{"formula": "WMo3Se8", "sg": "Pm", "xc": "PBE+D3(BJ)", "average Se-site bond length (3 nearest neighbors) [Å]": 2.560}
{"formula": "ZrMoSe₄", "sg": "P2/m, No. 10", "xc": "rev-vdW-DF2", "average Se-site bond length (3 nearest neighbors) [Å]": 2.626}